B3LYP-D4/C-PCM with no outer waters gives [Al(C6H5O7)(H2O)3] in water (octahedral, singlet, ligand bound by 1 alcohol O and 2 carboxyl O, protonated at carboxyl O; ligand, in any protonation state: citrate) a bond length from Al to the ligand's alcohol O of 1.819 Å, a shortest bond length from Al to the ligand's carboxyl O of 1.873 Å, a longest bond length from Al to the ligand's carboxyl O of 1.890 Å, a shortest bond length from Al to water of 1.932 Å and a longest bond length from Al to water of 1.963 Å.